{"formula": "Ga₂RhMg", "sg": "Fm-3m, No. 225", "xc": "PBE", "theoretical E_gap [eV]": 0.0}